partially F-substituted Si(100)-(2×1) with one OH and one H per dimer and all OH on the same side of the row, 3.4 OH nm⁻² exchanged for F, 1.18 nm² supercell; r²SCAN+rVV10 (remark: from a provisional projection); mean ICOHP per F–Si bond, added F with 1 Si neighbours: -8.02 eV; mean ICOBI per F–Si bond, added F with 1 Si neighbours: 0.65